Calculated properties

According to HSE06 on r2SCAN geometries, an O atom (bonded to 2 In, 1 Ga and 1 Zn at 1.86 to 2.34 Å) in In-Ga-Zn oxide (amorphous, 1:4:1 metal atomic ratio) (quenched structure 4, no defects) (remark: such values missed their lab check; a learned potential made the glass) has a nuclear quadrupole coupling constant C_Q of ¹⁷O of -3.19 MHz. According to LAK on r2SCAN geometries, an O atom (bonded to 3 Ga; 3.00 Å from the defect) at interstitial H (charge -1; as H on metal; nearest metals Ga at 1.7 Å, Ga at 1.9 Å, Ga at 2.8 Å, Ga at 3.2 Å and Ga at 3.3 Å) in glassy Ga$_{2}$O$_{3}$ (remark: such values missed their lab check; a learned potential made the glass; usually not the lowest form at this charge) has a nuclear quadrupole coupling constant C_Q of ¹⁷O of 5.51 MHz. At the r2SCAN level, an O atom (bonded to 2 Ga and 1 Zn; 2.94 Å from the defect) at an O vacancy holding two H (charge +2; as one H on metal and a hydroxyl; the missing O was bonded to 2 Ga and 1 Zn; nearest metals Ga at 1.8 Å, Ga at 1.9 Å, Zn at 3.2 Å, Ga at 3.4 Å and Ga at 3.5 Å) in Ga-Zn-O in the amorphous phase (Ga:Zn at. ratio 2:1) (remark: such values missed their lab check; a learned potential made the glass) shows a nuclear quadrupole coupling constant C_Q of ¹⁷O of 5.47 MHz and an asymmetry η$_{Q}$ of the quadrupole coupling tensor of 0.72. According to LAK on r2SCAN geometries, an O atom (bonded to 2 Ga and 1 Zn; 3.64 Å from the defect) at interstitial H (charge -1; as H on metal; nearest metals Zn at 1.7 Å, Zn at 1.7 Å, Ga at 2.6 Å, Ga at 3.0 Å and Zn at 3.6 Å) in In-Ga-Zn oxide (amorphous, 1:3:2 metal atomic ratio) (remark: such values missed their lab check; a learned potential made the glass; usually not the lowest form at this charge) has a nuclear quadrupole coupling constant C_Q of ¹⁷O of 4.70 MHz.